How well do first-principles methods describe Pb2MnTeO6 (Fm-3m)?

### Density
| source | value | notes |
|---|---|---|
| r2SCAN+U | 8.66 g/cm³ | calculated |
| r2SCAN | 8.72 g/cm³ | calculated |
| experiment | 8.643 g/cm³ | cubic, single crystal, X-ray density |